First-principles data

- β-SiC, Ru on the Si site, net spin 1 μB at charge +1 and 0 μB at charge 0: HSE06 (remark: such energies were too low in their lab check) vertical emission energy if radiative (electron capture at charge +1) 1.20 eV, vertical photoionization energy (electron release from charge 0) 1.66 eV, vertical emission energy if radiative (hole capture at charge 0) 0.57 eV, vertical photoionization energy (hole release from charge +1) 1.03 eV
- the reaction CH3CH(CH3)OH* → CH3C(CH3)OH* + H* on Mo(110) precovered with 5.3 I per nm², 1.12 nm² cell: harmonic transition-state theory on rev-vdW-DF2 (remark: this method missed its lab check on clean surfaces' barriers; the layer rearranges into a higher form than its reference, and a lower one may exist; may be too fast, as any rise to the separated fragments isn't counted) log10 of the forward rate constant in s⁻¹ (200 °C) -3.7, log10 of the forward rate constant in s⁻¹ (300 °C) -0.9, log10 of the forward rate constant in s⁻¹ (400 °C) 1.1, log10 of the reaction probability per collision from the gas (300 °C, if the layer doesn't block it) -12.1
- uncovered (111) face of iridium, N atom (bonded to 2 C and Zr, and to Ir of the surface; one of 3 alike) of intact adsorbed ZrCp(NMe2)3, coverage 0.98 per nm²: r²SCAN ΔSCF on r²SCAN+rVV10 geometries (remark: not checked against measurements; at best metastable, as a reacted form is lower) core-level N 1s binding-energy shift (relative to N bonded to 2 C and Zr in gaseous ZrCp(NMe2)3, a mean over 3 such atoms, after adding the adsorbate-free surface's work function) 1.58 eV, initial-state part of the N 1s shift (relative to N bonded to 2 C and Zr in gaseous ZrCp(NMe2)3, a mean over 3 such atoms, after adding the adsorbate-free surface's work function) 3.89 eV, final-state (screening) part of the N 1s shift (relative to N bonded to 2 C and Zr in gaseous ZrCp(NMe2)3, a mean over 3 such atoms, after adding the adsorbate-free surface's work function) -2.31 eV
- a single P adatom on Ru(0001): r²SCAN+rVV10 (remark: this method missed its lab check on barriers) hopping diffusion barrier in the easiest direction 0.492 eV
- gas-phase reaction CH2CNCCH → CHCNC + CH2: a collision-limit estimate on CCSD(T)//PBE0-D3(BJ) with Lindemann falloff (remark: not checked against measurements; the products need a change of spin) log10 of an upper bound on the rate constant in s⁻¹ (300 °C, in 100 Pa of N2) -17.5
- Si, Au–Si defect pair (Au_Si–Si_i), in its lowest form at each charge: HSE06 change in formation energy at a hydrostatic volume change of -1.5% (charge -1, Fermi level at the valence band top) 136 meV, change in formation energy at a hydrostatic volume change of +1.5% (charge -1, Fermi level at the valence band top) -133 meV, change in formation energy at -2% biaxial strain in the (001) plane in the most favourable orientation (charge -1, Fermi level at the valence band top) 103 meV, change in formation energy at -1% strain under uniaxial stress along [110] in the most favourable orientation (charge -1, Fermi level at the valence band top) -64 meV
- amorphous phase of In-Ga-Zn-O with 1:2:1 cation stoichiometry, O atom (bonded to 1 Ga and 2 Zn; to 1 In, 1 Ga and 2 Zn without the defect; 3.08 Å from the defect) at an O vacancy (charge 0; the missing O was bonded to 1 In, 1 Ga and 1 Zn; nearest metals Ga at 1.7 Å, In at 1.8 Å, Zn at 1.9 Å, Ga at 3.7 Å and In at 4.0 Å): r²SCAN (remark: not checked against measurements; a learned potential made the glass; with the core hole its sign may differ) initial-state O 1s binding-energy shift (relative to its element's mean in the defect-free film) -0.50 eV, initial-state O 1s binding-energy shift (relative to the same atom without the defect) -0.18 eV
- As2Se3 (amorphous), reaction As-Se + NH3 → As-NH2 + H-Se of one molecule with one As-Se bond, at one 2.5 Å bond picked as typical, with the attacked As bonded to 3 Se, and the leaving Se to 2 As at an angle of 88° to the bond, before the molecule comes: r²SCAN+rVV10 (remark: a learned potential made the glass) Bader charge of the attacked As 0.56 e, Bader charge of the leaving Se -0.36 e
- clean Ta-terminated θ-TaN(0001), ordered monolayer of the carboxylic acid C11H5F17O2 (R-COOH → RCOO* + ½ H2, R = 1H,1H,2H,2H-perfluorodecyl), 2.69 molecules per nm², 1 per cell: BEEF-vdW on rev-vdW-DF2 geometries (remark: not checked against measurements; the uncoated surface has a lower, rebuilt form; a carboxylate has bent over, and binds through its carbon too) reaction energy per molecule (from the uncoated surface and the gas, negative if favourable) -3.60 eV
- a shorted capacitor of wurtzite Al0.67Sc0.33N (0001) between Si-ended CoSi2(111) electrodes, 8 cation planes thick, ordered alloy with zigzag chains of the rarer cation, fluorite-type CoSi2 strained to fit the film, abrupt single-domain model, polarized from bottom to top, with one N vacancy in the outermost layer at the bottom interface, one per 83 Å², neutral cell, planes counted from the interface that the polarization points away from: r²SCAN+rVV10 (remark: not checked against measurements; an electrode reconstructed) out-of-plane polar cation-anion offset in cation plane 7 0.50 Å, out-of-plane polar cation-anion offset in cation plane 8 0.55 Å
- amorphous phase of In-Ga-Zn-O with 1:1:4 cation stoichiometry, O atom (bonded to 1 In, 2 Ga and 1 Zn at 1.86 to 2.17 Å), defect-free, quenched sample 6: HSE06 on r²SCAN geometries (remark: such values missed their lab check; a learned potential made the glass) quadrupole coupling C_Q of ¹⁷O -2.44 MHz
- GaN(10-10), with one NH2 on each top Ga and one H on each top N, band of the Ga-N stretch of NH bonded to Ga and Si (mixed with the Si-N stretch of NH bonded to Ga and Si; one mode per cell) at the reacting site after the step N-H* + SiMe3(NMe2) → N-SiMe3* + HNMe2, 1.0 nm² cell: PBEsol (remark: not checked against measurements; another conformer than in r2SCAN+rVV10; the product may have lower forms) infrared intensity (per cell, field normal to the surface) 0.1 km/mol
- O_i defect in amorphous Ga-Zn oxide, cation ratio Ga:Zn = 1:1, at a site where it rests at charge 0 as a peroxide ion, with O bonded to Ga at 1.92 Å, Ga at 1.93 Å, and O bonded to Zn at 2.04 Å, Zn at 2.13 Å: HISS (remark: a learned potential made the glass; not checked against measurements, and a related check on crystals missed; a single hole may be bound too weakly; one site in one model; may include the glass's own relaxation; a lower form of another sort isn't counted) transition level below conduction band (0/-1) 1.20 eV, transition level above valence band (0/-1) 2.56 eV
- hydroxylated monoclinic ZrO2(-111), with 4.5 bridging OH per nm², surface O atom (bonded to H and Zr; accepting an H bond from O; 0.3 Å above the adsorbate-free surface's top heavy atom) beside intact adsorbed Ti(NMe2)4, coverage 0.75 per nm²: r²SCAN+rVV10 (remark: a bond of the surface opens) bond length O-H 0.96 Å, bond length O-Zr 2.07 Å, hydrogen-bond length from H to its acceptor (accepted from O) 1.91 Å
- α-quartz SiO2(10-10) with 7.6 vicinal silanols per nm², ordered monolayer of the silanetriol C10H7F17O3Si (O-H* + R-Si(OH)3 → O-Si(OH)2R* + H2O, R = 1H,1H,2H,2H-perfluorodecyl), 2.55 molecules per nm², 2 per cell: BEEF-vdW on rev-vdW-DF2 geometries (remark: this kind of calculation missed its lab check; such changes were mostly too negative; the silanes aren't cross-linked) change in work function on coating (the step in the vacuum level, with no band bending) 0.23 eV
- first transition state in the aqueous cleavage of the Si-Si bond of Si(OH)F-Si on an edge of a ten-atom cage cut from silicon and capped with H, as on a (100) face (a cluster model of silicon) by water (helped by NH3), 3 further explicit waters, etchant at 1 mol/L, associative path; at this point: Si-O forms and H transfer: B3LYP-D4/C-PCM Si-Si distance (bond to the leaving group) 2.354 Å, magnitude of the imaginary frequency 421 cm-1, Si-O distance (forming bond) 2.202 Å, angle between the forming bond and the bond to the leaving group 88 degrees
- (0001) LaF3 surface, reaction La(dmae)2* + F* → La vacancy + LaF(dmae)2(g) (dmae = 2-dimethylaminoethoxide) at a top La atom (originally bonded to 9 F), 1.33 nm² cell: rev-vdW-DF2//r²SCAN+rVV10 (remark: not checked against measurements; a state may be metastable; crowded by its periodic images) desorption energy of the etch product 5.76 eV
- gaseous WClBr2, name: dibromochlorotungsten: binary-encounter-Bethe (BEB) theory on G0W0 levels//ωB97X-D3(BJ) (remark: not checked against measurements) electron-impact ionization rate coefficient (Maxwellian electrons, kT = 2 eV) 6.7e-16 m³/s, electron-impact ionization rate coefficient (Maxwellian electrons, kT = 3 eV) 5e-15 m³/s, electron-impact ionization rate coefficient (Maxwellian electrons, kT = 5 eV) 3e-14 m³/s, electron-impact ionization rate coefficient (Maxwellian electrons, kT = 10 eV) 1.4e-13 m³/s
- amorphous phase of In-Ga-Zn-O with 1:1:2 cation stoichiometry, Zn atom (bonded to 4 O; 2.92 Å from the defect) at two interstitial H from a split H2 (charge 0; as one H on metal and a hydroxyl; the metals nearest to either H are Zn at 1.6 Å, Zn at 2.5 Å, In at 2.6 Å, In at 2.6 Å and In at 2.8 Å): LAK on r²SCAN geometries (remark: such values missed their lab check; a learned potential made the glass) quadrupole coupling C_Q of ⁶⁷Zn -25.1 MHz
- amorphous InGaZnO4 of low density (5.24 g/cm³), O atom (bonded to 2 In and 1 Ga; to 2 In, 1 Ga and 1 Zn without the defect; 3.59 Å from the defect) at an O vacancy with one H 2.4 Å away (charge -1; as H on metal; the missing O was bonded to 1 Ga and 2 Zn; the metals nearest to the vacant site are Zn at 1.5 Å, Ga at 1.6 Å, Zn at 1.6 Å, Zn at 3.5 Å and Ga at 3.6 Å): r²SCAN (remark: not checked against measurements; a learned potential made the glass; metals trap two of the electrons, and in HSE06 such forms are almost never as stable as charge +1; without the cell's charged background, about 0.2 eV higher per unit of positive charge; with the core hole its sign may differ) initial-state O 1s binding-energy shift (relative to its element's mean in the defect-free film) -0.16 eV, initial-state O 1s binding-energy shift (relative to the same atom without the defect) -0.36 eV
- CuAl2 (space group I4/mcm), randomly placed Ag atoms on Al sites, 11.9 per 100 lattice sites, or 18% of the Al sites: r²SCAN on PBEsol geometries density of states at the Fermi level 0.31 states/(eV atom)
- indium gallium oxide (amorphous, 2 In per 1 Ga), O atom (bonded to 2 In and 1 Ga at 1.87 to 2.14 Å) (the lower in coupling of 2 such), defect-free, quenched sample 8: r²SCAN (remark: such values missed their lab check; a learned potential made the glass) quadrupole coupling C_Q of ¹⁷O 3.37 MHz, field-gradient asymmetry η 0.69
- Ta3N5 (space group Cmcm), Ce on Ta's site, on the 4c site with 6 N neighbours at a mean 2.08 Å: DD-RSH-CAM (remark: this charge state isn't settled) distance from the Ce atom to its nearest neighbour, N (charge +3) 2.25 Å, displacement of the Ce atom from the lattice site (charge +3) 0.27 Å, distance from the Ce atom to its nearest neighbour, N (charge -1) 2.16 Å, displacement of the Ce atom from the lattice site (charge -1) 0.06 Å
- Si3N4 on (001)-oriented Si, N atom (bonded to 3 Si at 1.74 to 1.79 Å; 2.7 Å from the defect's centre; 0.4 Å into the Si from the interface) at an N vacancy with added 2 F (charge 0; spin moment 1 μB; at the interface) in a stack: PBEsol ΔSCF on HSE06 geometries (remark: atoms' shifts narrowly missed their lab check; one small model of the interface; the mean of any spin-split line) core-level N 1s binding-energy shift (relative to the same atom without the defect) 0.00 eV
- monoclinic HfO2 (space group P2_1/c), Ba–F defect pair (Ba_Hf–F_i), charge 0, spin 1/2, about C1 symmetry, nucleus: O with 3 Hf at 2.06 to 2.18 Å and 1 Ba at 2.52 Å, 4.79 Å from the atom with the most spin: r²SCAN on HSE06 geometries (remark: a lower, rearranged state exists; in a test radical the isotropic part was over 25% off the all-electron value) isotropic ¹⁷O hyperfine coupling a -6.51 MHz, axial ¹⁷O hyperfine coupling b (A∥ = a + 2b) -3.64 MHz
- ceria (CeO2) (space group Fm-3m), vanadium on the Ce site: r²SCAN with HSE06 band edges (remark: such peaks were too low in GaN; this method missed its lab check on levels) emission peak if radiative (electron capture at charge +2) 2.40 eV
- planar-constrained hexagonal h-GaN with 4.17% of the cations replaced by Li and 4.17% by Ta, stress-free, one quasi-random Ga44Li2Ta2N48 cell: r²SCAN+rVV10 (remark: not checked against measurements) lattice constant a 3.312 Å, lattice constant c 4.699 Å
- amorphous In-Ga-Zn oxide (In:Ga:Zn = 4:2:3), random O atom, defect-free: LAK with a full core hole on r²SCAN geometries (remark: such values missed their lab check; a learned potential made the glass) onset of the O K-edge absorption (where the cross-section reaches 0.25 Mb, with 1 eV broadening, calibrated to ZnO's measured peak, mean over the 4 sites where it's bonded to 2 In and 1 Zn) 531.33 eV, onset of the O K-edge absorption (where the cross-section reaches 0.25 Mb, with 1 eV broadening, calibrated to ZnO's measured peak, mean over the 3 sites where it's bonded to 2 In and 2 Zn) 531.59 eV, onset of the O K-edge absorption (where the cross-section reaches 0.25 Mb, with 1 eV broadening, calibrated to ZnO's measured peak, mean over the 5 sites where it's bonded to 3 In and 1 Zn) 531.54 eV, onset of the O K-edge absorption (where the cross-section reaches 0.25 Mb, with 1 eV broadening, calibrated to ZnO's measured peak, mean over the 7 sites where it's bonded to 1 In and 2 Ga) 532.36 eV, onset of the O K-edge absorption (where the cross-section reaches 0.25 Mb, with 1 eV broadening, calibrated to ZnO's measured peak, mean over the 9 sites where it's bonded to 1 In, 1 Ga and 1 Zn) 531.73 eV, centroid of the O K-edge absorption (over 528 to 548 eV, with 1 eV broadening, calibrated to ZnO's measured peak, mean over 48 sites) 538.50 eV
- an As dangling bond (backed by two Ga) near the interface of Al2O3 on As-terminated GaAs(001), 0.7 Å into the GaAs from interface 1, the upper As-terminated (001) face of GaAs against Al2O3, total charge 0, reaction: among the atoms of As• + NH3, a step that breaks As-As, Al-N and N-H and forms As-N, As-H and Al-N: HSE06 + transition-state theory with a kT/h prefactor (remark: one path at one site in one model; a more direct path may be much lower; the dangling bond's spin starts on another atom; more than one step, with one saddle converged; not checked against measurements) log10 of the zero-point-corrected forward rate per second (at 125 °C) -18.2, log10 of the zero-point-corrected forward rate per second (at 400 °C) -5.2, log10 of the zero-point-corrected reverse rate per second (at 125 °C) -10.4, log10 of the zero-point-corrected reverse rate per second (at 400 °C) -0.7
- a-SiCN:H with 21 at.% H (modeled as Si46N32C26H28), reaction Si-H + HBr → Si-Br + H2 of one molecule with one Si-H bond, at one 1.49 Å bond picked for a low transition state, with the attacked Si bonded to H at 1.49, N at 1.81, C at 1.94 and C at 2.13 Å, and the leaving H to 1 Si, in the product: r²SCAN+rVV10 (remark: the glass is a bond-switching model) distance from the attacked Si to the molecule's Br 2.35 Å
- an extra Y atom in amorphous Ta2O5, Fermi level at mid-gap: r²SCAN (remark: not checked against measurements; a learned potential made the glass) most stable charge state 3 e
- Ge(100)-(2×1), with one H on each dimer atom, band of the N-C stretch of CH3 bonded to N (mixed with the C-C stretch of CH3 bonded to C; the lower in wavenumber of 2 such; 3 modes per cell) at the reacting site after the step Ge-H* + Hf(NEtMe)4 → Ge-Hf(NEtMe)3* + HNEtMe, 1.3 nm² cell: PBEsol (remark: the product may have lower forms) harmonic wavenumber (intensity-weighted mean) 1003 cm-1